Calculated properties

We ran AM05 on cubic perovskite MoBaO3 and found that its density of states within about 0.4 eV of the Fermi level is 0.403 states/eV per atom.
When Ga2AuPt in P-3m1 is calculated with SG4, the density of states within about 0.4 eV of the Fermi level is 0.358 states/eV per atom.
When Al6NiCu3Co2 in Pm is calculated with r2SCAN meta-GGA, the density of states within about 0.4 eV of the Fermi level is 0.361 states/eV per atom and the energy of mixing from Co5NiAl6 and Cu5NiAl6 in the P2/m structure is -20.54 meV/atom.
We ran GGA-PBEsol on neutral vanadium on the molybdenum site (next to 1 V and 7 W) in Mo6W5V in Immm (24-atom cell) and found that its density of states within about 0.4 eV of the Fermi level is 0.504 states/eV per atom.
When Zr_Hf (site 5 of 5) in Ti2Hf5C3N4 in R3m (20% Zr) is calculated with optB88-vdW, the density of states within about 0.4 eV of the Fermi level is 0.279 states/eV per atom.
When epsilon-FeSi-type nickel monosilicide is calculated with HSE06 hybrid DFT, the density of states within about 0.4 eV of the Fermi level is 0.243 states/eV per atom.
We ran HSE06 hybrid DFT on Nb substituting for V in C15 TaV2 in Fd-3m (1 in 16) and found that its density of states within about 0.4 eV of the Fermi level is 0.883 states/eV per atom.
We ran r2SCAN meta-GGA on neutral Vac_P in ytterbium phosphide (YbP) in Fm-3m (32-atom cell) (remark: doubtful) and found that its density of states within about 0.4 eV of the Fermi level is 5.670 states/eV per atom.
We ran rMS-RPBEl on bismuth oxytelluride (Bi2O2Te) in I4/mmm and found that its density of states within about 0.4 eV of the Fermi level is 0.070 states/eV per atom.
We ran optB88-vdW on Ti7Al in Fm-3m and found that its density of states within about 0.4 eV of the Fermi level is 1.529 states/eV per atom.
We ran HISS on GaZr3O in Cmcm and found that its density of states within about 0.4 eV of the Fermi level is 0.392 states/eV per atom.
When BiPd2 in Cmc21 is calculated with HSE06 hybrid DFT, the density of states within about 0.4 eV of the Fermi level is 0.267 states/eV per atom.
When Mo2Ti2N3 in I4/mmm is calculated with GGA-PBEsol, the density of states within about 0.4 eV of the Fermi level is 0.408 states/eV per atom.
When a neutral Ti interstitial in Ti2Se3 in P21/m (30-atom cell) is calculated with mBEEF, the density of states within about 0.4 eV of the Fermi level is 0.713 states/eV per atom.
When Ta6W in C2/m is calculated with GGA-PBEsol, the density of states within about 0.4 eV of the Fermi level is 1.153 states/eV per atom.
We ran vdW-DF2 on ZrHf5C4N2 in P3m1 and found that its density of states within about 0.4 eV of the Fermi level is 0.178 states/eV per atom.
When a neutral Mo vacancy (site 2 of 8) in WMo9Ge4Si2 in P1 (32-atom cell) is calculated with GGA-PBEsol, the density of states within about 0.4 eV of the Fermi level is 0.613 states/eV per atom.
When Bi substituting for Au in B11 TiAu in P4/nmm (1 in 16) is calculated with r2SCAN meta-GGA (remark: doubtful: the average over energy may be far from the value at the Fermi level itself, and can even change the other way), the density of states within about 0.4 eV of the Fermi level is 0.537 states/eV per atom.
When neutral Vac_Mn in AlFeRuMn in R3m (32-atom cell) is calculated with HSE06 hybrid DFT (remark: doubtful: the cells may be in different spin or electronic states, so their differences needn't come from the stated change), the density of states within about 0.4 eV of the Fermi level is 0.310 states/eV per atom, the spin polarisation near the Fermi level is -13.33 %, the net spin moment of the cell is 8.315 μB and the largest spin moment on one atom is 3.780 μB.
When TiHf2N3 in P21/m is calculated with r2SCAN meta-GGA, the density of states within about 0.4 eV of the Fermi level is 0.345 states/eV per atom.
We ran r2SCAN meta-GGA on Rh2Ta in I41/amd and found that its density of states within about 0.4 eV of the Fermi level is 0.533 states/eV per atom.
We ran HSE06 hybrid DFT on neutral Vac_Mo in Rh2Mo in Cmcm (36-atom cell) and found that its density of states within about 0.4 eV of the Fermi level is 0.659 states/eV per atom.
When I_Se in Ga2Y2Se in R-3m (1 in 7) is calculated with r2SCAN meta-GGA, the density of states within about 0.4 eV of the Fermi level is 0.209 states/eV per atom.
We ran r2SCAN meta-GGA on neutral Ti_Nb in NbTiC in R-3m (24-atom cell) and found that its density of states within about 0.4 eV of the Fermi level is 0.637 states/eV per atom.